First-principles data

r2SCAN+rVV10 run on C₁₀H₁₃NO₅ (P1̄, triclinic) finished: electron density-of-states effective mass = 6.8 m₀, electron effective density of states (Nc) at 300 K = 4.5e+20 cm⁻³, energy difference between the first and second conduction bands = 0.02 eV, hole effective mass mp* = 3.2 m₀, mdh* = 3.7 m₀, NV (300 K) = 1.8e+20 cm⁻³
r2SCAN+U run on barium lanthanum tungsten oxide (Ba₂LaWO₆) (P2₁/c, monoclinic) finished: electron density-of-states effective mass = 0.73 m₀, electron effective density of states (Nc) at 300 K = 1.6e+19 cm⁻³, E(next same-spin CB) − E(lowest CB) = 0.03 eV, separation between the spin-up and spin-down conduction band minima = 0.38 eV, hole effective mass mp* = 4.3 m₀, mdh* = 5.9 m₀
r²SCAN run on K₂PdTe₃O₁₂ (R3̄m, rhombohedral) finished: electron density-of-states effective mass = 4.8 m₀, electron effective density of states (Nc) at 300 K = 2.6e+20 cm⁻³, energy difference between the first and second conduction bands = 0.35 eV, hole effective mass mp* = 3.8 m₀, mdh* = 8.8 m₀, NV (300 K) = 6.5e+20 cm⁻³
r²SCAN run on silver thorium fluoride (Ag₂ThF₆) (Immm, orthorhombic) finished: electron density-of-states effective mass = 0.58 m₀, electron effective density of states (Nc) at 300 K = 1.1e+19 cm⁻³, energy difference between the first and second conduction bands = 2.22 eV, hole effective mass mp* = 6.9 m₀, mdh* = 8.0 m₀, NV (300 K) = 5.6e+20 cm⁻³
r2SCAN+U run on barium cobalt fluoride (Ba₂Co₃F₁₀) (C2/m, monoclinic) finished: electron density-of-states effective mass = 26 m₀, electron effective density of states (Nc) at 300 K = 3.4e+21 cm⁻³, E(next same-spin CB) − E(lowest CB) = 0.01 eV, mdh* = 14 m₀, NV (300 K) = 1.4e+21 cm⁻³, energy separation to the next valence band of the same spin = 0.07 eV
r²SCAN run on Cs2TlAsF6 (Fm-3m) finished: electron density-of-states effective mass = 1.3 m₀, electron effective density of states (Nc) at 300 K = 3.7e+19 cm⁻³, energy difference between the first and second conduction bands = 0.00 eV, hole effective mass mp* = 0.39 m₀, mdh* = 0.38 m₀, NV (300 K) = 5.9e+18 cm⁻³
r²SCAN run on zirconium oxide (Zr₂O₃) (Pnma, orthorhombic) finished: electron density-of-states effective mass = 1.1 m₀, electron effective density of states (Nc) at 300 K = 3e+19 cm⁻³, energy difference between the first and second conduction bands = 0.42 eV, hole effective mass mp* = 1.1 m₀, mdh* = 2.1 m₀, NV (300 K) = 7.5e+19 cm⁻³
r²SCAN run on calcium neptunium nitride (Ca₄NpN₅) (I4/m, tetragonal) finished: electron density-of-states effective mass = 19 m₀, electron effective density of states (Nc) at 300 K = 2.1e+21 cm⁻³, energy difference between the first and second conduction bands = 0.39 eV, hole effective mass mp* = 2.6 m₀, mdh* = 8.2 m₀, NV (300 K) = 5.9e+20 cm⁻³
r2SCAN+U run on Ca(VO)₂(PO₄)₂·4H₂O (P1, triclinic) finished: electron density-of-states effective mass = 11 m₀, electron effective density of states (Nc) at 300 K = 9.8e+20 cm⁻³, E(next same-spin CB) − E(lowest CB) = 0.00 eV, separation between the spin-up and spin-down conduction band minima = 0.75 eV, hole effective mass mp* = 6.1 m₀, mdh* = 4.9 m₀
r²SCAN run on actinium platinum oxide (Ac₂PtO₄) (Cmce, orthorhombic) finished: electron density-of-states effective mass = 4.9 m₀, electron effective density of states (Nc) at 300 K = 2.7e+20 cm⁻³, energy difference between the first and second conduction bands = 1.96 eV, hole effective mass mp* = 1.7 m₀, mdh* = 8.0 m₀, NV (300 K) = 5.7e+20 cm⁻³
r2SCAN+rVV10 run on C₁₃H₉BrN₂ (P1̄, triclinic) finished: electron density-of-states effective mass = 1.6 m₀, electron effective density of states (Nc) at 300 K = 5.2e+19 cm⁻³, energy difference between the first and second conduction bands = 0.00 eV, hole effective mass mp* = 1.6 m₀, mdh* = 2.5 m₀, NV (300 K) = 9.8e+19 cm⁻³
r2SCAN+rVV10 run on lead dysprosium uranium sulfide (Pb₂DyUS₆) (R3, rhombohedral) finished: electron density-of-states effective mass = 7.1 m₀, electron effective density of states (Nc) at 300 K = 4.8e+20 cm⁻³, E(next same-spin CB) − E(lowest CB) = 0.03 eV, mdh* = 17 m₀, NV (300 K) = 1.8e+21 cm⁻³, energy separation to the next valence band of the same spin = 0.13 eV
r2SCAN+U run on NiC2O4 (P21/c) finished: electron density-of-states effective mass = 3.2 m₀, electron effective density of states (Nc) at 300 K = 1.4e+20 cm⁻³, E(next same-spin CB) − E(lowest CB) = 0.00 eV, hole effective mass mp* = 5.6 m₀, mdh* = 8.0 m₀, NV (300 K) = 5.7e+20 cm⁻³
r²SCAN run on KTmS2 (R-3m) finished: electron density-of-states effective mass = 1.4 m₀, electron effective density of states (Nc) at 300 K = 4.2e+19 cm⁻³, energy difference between the first and second conduction bands = 2.61 eV, hole effective mass mp* = 0.85 m₀, mdh* = 1.7 m₀, NV (300 K) = 5.7e+19 cm⁻³
r2SCAN+rVV10 run on CH₅N₃ (P2₁2₁2₁, orthorhombic) finished: electron density-of-states effective mass = 1.1 m₀, electron effective density of states (Nc) at 300 K = 2.8e+19 cm⁻³, energy difference between the first and second conduction bands = 0.03 eV, hole effective mass mp* = 4.8 m₀, mdh* = 6.4 m₀, NV (300 K) = 4.1e+20 cm⁻³
r2SCAN+rVV10 run on C9H6N2OS2 (P-1) finished: electron density-of-states effective mass = 4.0 m₀, electron effective density of states (Nc) at 300 K = 2e+20 cm⁻³, energy difference between the first and second conduction bands = 0.16 eV, hole effective mass mp* = 7.5 m₀, mdh* = 6.8 m₀, NV (300 K) = 4.5e+20 cm⁻³
r2SCAN+rVV10 run on Np₂O₃Cl₄ (P1̄, triclinic) finished: electron density-of-states effective mass = 5.5 m₀, electron effective density of states (Nc) at 300 K = 3.2e+20 cm⁻³, E(next same-spin CB) − E(lowest CB) = 0.05 eV, hole effective mass mp* = 13 m₀, mdh* = 14 m₀, NV (300 K) = 1.4e+21 cm⁻³
r2SCAN+U run on Ni3TeO6 (P21/c) finished: electron density-of-states effective mass = 0.37 m₀, electron effective density of states (Nc) at 300 K = 5.7e+18 cm⁻³, E(next same-spin CB) − E(lowest CB) = 0.69 eV, hole effective mass mp* = 3.6 m₀, mdh* = 3.2 m₀, NV (300 K) = 1.4e+20 cm⁻³
r²SCAN run on scandium gallium aluminum oxide (ScGa₂AlO₆) (C2/c, monoclinic) finished: electron density-of-states effective mass = 0.40 m₀, electron effective density of states (Nc) at 300 K = 6.3e+18 cm⁻³, energy difference between the first and second conduction bands = 0.97 eV, hole effective mass mp* = 2.3 m₀, mdh* = 3.1 m₀, NV (300 K) = 1.4e+20 cm⁻³
r²SCAN run on Cs3KAu2O (Immm) finished: electron density-of-states effective mass = 0.92 m₀, electron effective density of states (Nc) at 300 K = 2.2e+19 cm⁻³, energy difference between the first and second conduction bands = 0.22 eV, hole effective mass mp* = 1.1 m₀, mdh* = 4.6 m₀, NV (300 K) = 2.5e+20 cm⁻³
r²SCAN run on KZn(BH₄)₃ (R3, rhombohedral) finished: electron density-of-states effective mass = 1.7 m₀, electron effective density of states (Nc) at 300 K = 5.8e+19 cm⁻³, energy difference between the first and second conduction bands = 0.18 eV, hole effective mass mp* = 2.6 m₀, mdh* = 5.2 m₀, NV (300 K) = 3e+20 cm⁻³
r²SCAN run on RbAsF4 (P21) finished: electron density-of-states effective mass = 4.8 m₀, electron effective density of states (Nc) at 300 K = 2.6e+20 cm⁻³, energy difference between the first and second conduction bands = 0.10 eV, hole effective mass mp* = 15 m₀, mdh* = 26 m₀, NV (300 K) = 3.2e+21 cm⁻³
r²SCAN run on ScOF (Pbca, orthorhombic) finished: electron density-of-states effective mass = 6.7 m₀, electron effective density of states (Nc) at 300 K = 4.3e+20 cm⁻³, energy difference between the first and second conduction bands = 0.00 eV, hole effective mass mp* = 2.4 m₀, mdh* = 4.1 m₀, NV (300 K) = 2.1e+20 cm⁻³
r2SCAN+rVV10 run on Ca₅PoSe₄ (I4/m, tetragonal) finished: electron density-of-states effective mass = 0.90 m₀, electron effective density of states (Nc) at 300 K = 2.2e+19 cm⁻³, energy difference between the first and second conduction bands = 0.52 eV, hole effective mass mp* = 0.73 m₀, mdh* = 1.2 m₀, NV (300 K) = 3.2e+19 cm⁻³